| Compound | Space group | Case | Theory | Fermi surface complexity factor at an electron concentration of 10²¹ cm⁻³ and 600 K | n-type PF_best/PF_worst at 600 K and the optimal doping for the best axis | p-type Fermi surface complexity factor Nv*K* (10²¹ cm⁻³, 600 K) | p-type power factor anisotropy at 600 K (best-axis peak over worst-axis value at the same doping) | two-signed thermopower at 600 K [μV/K] |
|---|---|---|---|---|---|---|---|---|
| CoGeTe | Pbca | temperature: 600, doping: 21 | DFT-r2SCAN | 1.3 | 14.9 | 1.3 | 2.0 | 80 |